| compound | symmetry | system | functional | remark | result |
|---|---|---|---|---|---|
| dried a-SiO₂ with strained, exposed Si atoms and 1.4 free OH groups per nm² | - | C atom (bonded to 2 O and C) of intact adsorbed tBuCOOH, adsorbate coverage of 0.69 per nm² | r2SCAN on r2SCAN+rVV10 geometries | one small patch, and a learned potential made the glass; the surface is metastable, as it has a lower form; at best metastable, as a reacted form is lower | ground-state partial charge on C from Bader analysis 1.52 e |
| clean ruthenium (0001) surface | - | reaction HfCl4 → HfCl3* + Cl* at a full inhibitor layer of butanoic acid (bound by nPrCOOH → C4H7O2* + ½ H2; 6.3 per nm²), 1.57 nm² surface unit cell, gas-phase pressure of 10 Pa | transition-state theory on r2SCAN+rVV10 | not checked against measurements; from a constrained structure, not a true saddle; the inhibitors move aside, over an unknown barrier; with estimated vibrations | Arrhenius activation energy Ea with the adsorbed state as initial state, T = 250 °C 2.91 eV; log10 of the pre-exponential factor for the reaction from the adsorbed state in s⁻¹ at 250 °C 12.0; log10(k/s⁻¹) from the adsorbed state at 250 °C -16.0; log10 of the probability of reaction per gas-surface collision at 250 °C -30.3 |
| clean copper (111) surface | - | bis(ethylcyclopentadienyl)ruthenium adsorbed on a full inhibitor layer of ethanethiol (bound by EtSH → C2H5S* + ½ H2; 6.1 per nm²), 1.48 nm² surface unit cell, gas-phase pressure of 10 Pa | transition-state theory on optB88-vdW//r2SCAN+rVV10 | not checked against measurements; with estimated vibrations | log10 of the equilibrium site occupancy (fraction of sites) by the intact molecule at 250 °C, neglecting reactions -9.2 |
| P-4m2 Si₃Ge with 2.5×10²⁰ In atoms/cm³ occupying 0.694% of the Si positions | - | ordered alloy, periodic array of neutral dopants, site beside 2 Si and 2 Ge, at the undoped r2SCAN lattice, site symmetry mm2, no spin-orbit coupling | LAK on r2SCAN geometries | the same calculation in HSE06 missed its lab check; another form is close in energy, and other methods may prefer it | calculated change in Eg with doping (host-like valence edge to host-like conduction edge) -0.098 eV |
| Mo | Im3̄m | stretched along [111], otherwise unconstrained | DFT (r2SCAN) | - | dilatation at 15% applied strain in tension 5.4 %; dilatation at 17.5% applied strain in tension 6.5 %; dilatation at 20% applied strain in tension 7.4 % |
| Hf₀.₅Zr₀.₅O₂ with the antipolar Pbca structure | - | polar-phase (001) in-plane lattice, ε∥ = -1%, this phase in its lowest-energy epitaxial orientation, single quasirandom Hf₁₆Zr₁₆O₆₄ supercell | r2SCAN+rVV10 | - | average effective coordination number of Hf 6.9; mean bond distance of Hf to its bonded neighbours 2.130 Å; average effective coordination number of Zr 6.8; mean bond distance of Zr to its bonded neighbours 2.142 Å; average effective coordination number of O 3.5; mean bond distance of O to its bonded neighbours 2.134 Å |
| Pca2_1 HfO₂ (001) slab in vacuum (6 cation layers) | - | biaxially strained by -3%, positive and negative faces capped with OH⁻ and H⁺ respectively, 1 of each per 25 Å² cell, polar axis [001] | HSE06 on r2SCAN+rVV10 geometries | not checked against measurements; sensitive to the arrangement of H; the k-mesh can miss a band edge | bulk-based EA of the positively polarized surface 1.47 eV; electron affinity from the bulk CBM at the negative polar surface 2.00 eV |
| reaction CH3* → CH2* + H* on Al-terminated RuAl(100) precovered with 5.6 CH3 per nm² | - | lateral cell area: 1.07 nm² | harmonic transition-state theory on optB88-vdW//rev-vdW-DF2 | the same calculation in rev-vdW-DF2 missed its lab check on clean surfaces' barriers; the layer rearranges into a higher form than its reference, and a lower one may exist | base-10 logarithm of the forward reaction rate constant in s⁻¹ at 200 °C -4.8; base-10 logarithm of the forward reaction rate constant in s⁻¹ at 300 °C -1.8; base-10 logarithm of the forward reaction rate constant in s⁻¹ at 400 °C 0.4 |
| H_i defect in amorphous In-Ga-Zn oxide, cation ratio In:Ga:Zn = 2:2:1 | - | avg. over sites | DFT (r2SCAN) | a learned potential made the glass; not checked against measurements; the RPA puts such levels lower in energy; some of its traps are shallow in r2SCAN, and may ionise in a larger cell | Ec − ε(+/−) -0.85 eV; Ec − E(+1/-1), both charge states taken after any downhill hop -0.85 eV |
| the gas-phase dissociation W(CO)3(N2)⁻ → W(CO)3⁻ + N2 | - | - | ωB97M-V//ωB97X-D3(BJ) | not checked against measurements | energy of dissociation at 0 K 0.98 eV |
| the gas-phase reaction S(OEt)2 → S(OH)(OEt) + C2H4 | - | - | transition-state theory on ωB97M-V | not checked against measurements | log10[k∞(200 °C)/s⁻¹] -13.6; log10[k∞(300 °C)/s⁻¹] -8.8; log10[k∞(400 °C)/s⁻¹] -5.4 |
| a-ZrO₂ | - | one Kr atom, at the migration bottleneck of one glass model, inside a ring with 5 Zr and 5 O members, centred 1.79 Å from the nearest atom before gas insertion, tightest contact 2.52 Å from guest Kr to host O | r2SCAN+rVV10 | not checked against measurements; a learned potential made the glass; bonds of the glass change; a lower path may be missing | energy barrier for permeation from the gas phase to the highest saddle point on the most favourable path through the glass 5.56 eV; ETS − E_min for diffusion (TS: highest point of the easiest path through the glass, min: lowest-energy site) 3.79 eV; zero-point energy correction to the permeation barrier 0.02 eV |
| polar orthorhombic (Pca21) ZrO₂ with Gd on 12.5% of the cation sites and Ta on 12.5% of the cation sites | - | 0 GPa, Zr₂₄Gd₄Ta₄O₆₄ quasirandom supercell, single configuration | DFT (LDA) | - | average clamped static dielectric constant 25.9; static dielectric constant for E ∥ a (long axis), clamped cell 22.1; low-frequency dielectric constant along [010], clamped cell 28.4; static dielectric constant parallel to the polarization axis c at constant strain 27.1 |
| polar o-phase HfO₂ with Ce replacing 12.5% of the cations plane by plane, in adjacent cation planes normal to its a axis | - | polarization flipped uniformly in a stress-free Hf₂₈Ce₄O₆₄ cell, Pbcm route with oxygen moving to the other side of the cation planes | DFT (LDA) | not checked against measurements | activation barrier for ferroelectric switching 158.4 meV per formula unit; energy difference between the reversed and initial states at fixed dopant positions 0.0 meV per formula unit; spontaneous polarisation along c, taken as half the switched charge 68.9 μC/cm² |
| alpha-Ga₂O₃ | R3̄c | Ge_Ga, charge state +1 | DFT (PBEsol) | - | Ge–O distance to the 3 nearest O neighbors 1.89 Å; Ge–O stretching force constant for the 3 nearest O neighbors 8.3 eV/Å²; germanium–oxygen separation for the 4th to 6th closest neighbouring oxygen atoms 1.99 Å; Ge–O stretching force constant for the 4th to 6th nearest O atoms 3.2 eV/Å² |
| YAg2 | I4/mmm | r2SCAN structure | r2SCAN with spin–orbit coupling + Boltzmann transport with a constant mean free path | the same calculation in r2SCAN missed its lab check | apparent Hall density at T = 295 K based on the magnitude of the average RH 6.84 ×10²² cm⁻³; Hall mobility at 295 K divided by the mean free path in nm 0.550 cm²/(V s) |
| one F atom replacing one O atom in a-InGaZnO₄ cooled at a rate of 270 K ps⁻¹ | - | O site with d(O–Ga) = 1.90 Å, d(O–Zn) = 1.98, 2.05 Å and d(O–In) = 2.19 Å in the defect-free cell, εF at CBM, μ = ½E(F₂) and ½E(O₂) | HSE06 (relaxed in HSE06) | a learned potential made the glass; not checked against measurements; one site in one model | formation energy in charge state +1 -0.72 eV |
| amorphous SiN:H network in which H makes up 20% of the atoms (Si₄₄N₆₂H₂₆ cell) | - | one HF molecule | transition-state theory on PBE0-D3(BJ) on r2SCAN+rVV10 geometries | not checked against measurements; the glass is a bond-switching model; for the intact gas, which may also react with the glass; may be too low, as a cell with no path isn't counted; uncertain by an order of magnitude or more; a real film may be far more permeable; in some cells one of the path's saddles is unconfirmed, so the barrier may be too low | log10 P (P in mol m⁻¹ s⁻¹ Pa⁻¹, dilute gas, 200 °C, median of 3 cells) -18.6; log10 P (P in mol m⁻¹ s⁻¹ Pa⁻¹, dilute gas, 400 °C, median of 3 cells) -17.7 |
| rutile MgF₂ | P4₂/mnm | Sc_Mg | DD-RSH-CAM | a charge may not be stable; this method missed its lab check | minimum stable charge state -1 e |
| gas-phase reaction Al(N(CH3)2)2(MeCp) → AlH(N(CH3)2)2 + cyclo[C(CH2)CHCHCHCH] | - | - | CCSD(T)//PBE0-D3(BJ) | not checked against measurements | ΔH_rxn at 298 K 157.4 kJ/mol |
| Si(100)-(2×1) with the dangling bond of each dimer atom saturated by H | - | band of the Si-H stretch of SiH bonded to three Si (one mode per cell) at the reacting site before the step Si-H* + AlMe3 → Si-AlMe2* + CH4, A_cell = 1.2 nm² | rev-vdW-DF2 | - | d_avg of the bonds involved in the stretching mode 1.505 Å |
| elementary step NbCl₂(ads) + H(ads) → NbCl(ads) + HCl(ads) on the Si-terminated (101̄2) surface of NbSi₂ | - | - | harmonic transition-state theory on rev-vdW-DF2 | this method missed its lab check on barriers | log10 of the backward rate constant in site⁻¹ s⁻¹ at 300 °C and unit coverages 11.1 |
| gas-phase reaction TiF4 + NH3 → TiF3(NH2) + HF | - | - | ωB97M-V//PBE0-D3(BJ) | not checked against measurements; the saddle lies below the separated products; the barrier from the reactants' complex may be much higher | single-step enthalpy barrier at 298 K from separated reactants 75.6 kJ/mol; ΔG^‡ at 298 K, 1 bar for one step, referenced to isolated reactants 115 kJ/mol; ΔG^‡ at 500 K, 1 bar for one step, referenced to isolated reactants 142 kJ/mol; ΔG^‡ at 700 K, 1 bar for one step, referenced to isolated reactants 168 kJ/mol |
| reaction Ni(dmap)* → Ni* + dmap* on Ni/Si-terminated NiSi(111) | - | dmap: 1-dimethylamino-2-propoxide | harmonic transition-state theory on r2SCAN+rVV10//rev-vdW-DF2 | the same calculation in rev-vdW-DF2 missed its lab check on barriers | base-10 logarithm of the forward reaction rate constant in s⁻¹ at 200 °C 0.7; base-10 logarithm of the forward reaction rate constant in s⁻¹ at 300 °C 2.9; base-10 logarithm of the forward reaction rate constant in s⁻¹ at 400 °C 4.4; log10 of the backward rate constant in site⁻¹ s⁻¹ at 300 °C and unit coverages 6.4 |
| the aqueous equilibrium [Au(H2O)4]³⁺ + NO3⁻ ⇌ [Au(NO3)(H2O)3]²⁺ + H2O | - | ligand, in any protonation state: nitrate | DLPNO-CCSD(T)/CBS//B3LYP-D4 plus ωB97M-V/SMD solvation with no outer waters | the same calculation in ωB97M-V/SMD missed its lab check; the method's mean absolute error on like measurements is 9.5 log units | base-10 logarithm of the binding constant K at 25 °C 14.6 |
| subsurface C migration toward the (100) surface of Ir | - | initial state: most stable subsurface site down to 2.15 Å, final state: most stable surface site, 1.7 C atoms nm⁻² | r2SCAN+rVV10 + harmonic transition-state theory on rescaled rev-vdW-DF2 geometries and vibrations | the real surface reconstructs, unlike this one | rate constant at 200 °C expressed as log₁₀(k/s⁻¹) 12.4; rate constant at 300 °C expressed as log₁₀(k/s⁻¹) 12.5; rate constant at 400 °C expressed as log₁₀(k/s⁻¹) 12.6 |
| SiMe2Cl2 adsorbed on bare cubic TaN(100), distorted | - | adsorbed without dissociation, 0.65/nm² | rev-vdW-DF2 | the same calculation in r2SCAN+rVV10 missed its lab check; partly dissociated, with a bond stretched by over 18%; the thin slab distorts; the surface is metastable, as it has a lower form; at best metastable, as a reacted form is lower in r2SCAN+rVV10 | ΔE_ads (negative means binding) -2.14 eV |
| (2̄01)-cut slab of θ-Al₂O₃ (C2/m) with 4 cationic layers and vacuum on both sides | - | pristine surface, indexed using lattice parameters 11.8, 2.9 and 5.6 Å | PBEsol on r2SCAN+rVV10 geometries | not checked against measurements; the film left that phase as it relaxed, and what it became depends on the search | surface excess energy per unit area relative to the parent crystal, averaged over both sides 1.331 J m-2; energy relative to the bulk α (corundum, R-3c) phase 521.5 meV per cation; absolute electrostatic potential energy difference between the vacuum regions on either side of the slab 0.00 eV |
| a-Si₃N₄ surface model with NH₂ and NH terminations (areal densities of 4.3 and 4.3 nm⁻², respectively) | - | band of the scissor of NH2 bonded to Si (5 modes per cell), A_cell = 1.2 nm² | DFT (PBEsol) | not checked against measurements; one small patch, and a learned potential made the glass | IR intensity per cell with the field normal to the surface 120 km/mol |
| one copper atom incorporated on the aluminum sublattice in the outermost plane of the aluminum-terminated (110) face of Al₃Ta | - | - | rev-vdW-DF2 | - | vertical position of Cu above the clean surface's outermost atoms -0.14 Å; shift of Cu from its lattice site 0.14 Å; r(Cu–nearest Al) 2.45 Å; r(Cu–nearest Ta) 2.82 Å; Bader charge on Cu -0.94 e; maximum relaxation distance of any host atom 0.12 Å |
| elementary step *SiH₄ + *F → *SiH₃ + *HF on the Si-terminated (011) surface of IrSi (b < a < c setting) | - | - | rev-vdW-DF2 | not checked against measurements | reaction energy relative to isolated adsorbed species, without coadsorbate interactions 0.11 eV |
| Al₂Sc | Fd3̄m | Scᵢ | RPBE + transition-state theory with r2SCAN vibrations | the same calculation in r2SCAN missed its lab check on diffusion in compounds; its lowest form is Sc on Al's site plus Al interstitial; a lower path may exist | log₁₀ of the defect's own diffusivity (cm²/s, not multiplied by defect concentration) at 300 °C -10.0 |